First-principles data

Within r2SCAN, the (110) surface of CaAlO(BO₃) (Ccc2) (terminated by Ca over O and B) is found to have a filled surface states above valence top of 0.24 eV, an empty surface states below conduction bottom of 0.38 eV and a tensile surface stress averaged over directions of 0.1 N/m.